First-principles data

Q: What does LC-ωPBE-D3(BJ)/SMD//B3LYP-D4 with no outer waters give for ligand exchange between [TaOF2(OH)2(H2O)]⁻ and HF yielding [TaOF3(OH)(H2O)]⁻ and H2O in aqueous solution (remark: not checked against measurements, and ωB97M-V/SMD's mean absolute error on binding constants is 9.3 log units)?
A: The common logarithm of the reaction equilibrium constant at 25 °C is 10.2.

Task: estimate the DLPNO-CCSD(T)/CBS//B3LYP-D4 plus ωB97M-V/SMD solvation with no outer waters result for the aqueous equilibrium [NbO(OH)3(H2O)2] + C2H4O2 ⇌ [NbO(C2H3O2)(OH)2(H2O)2] + H2O (ligand, in any protonation state: acetate) (remark: not checked against measurements, and ωB97M-V/SMD's mean absolute error on binding constants is 9.3 log units).
Answer: common logarithm of the reaction equilibrium constant at 25 °C 2.1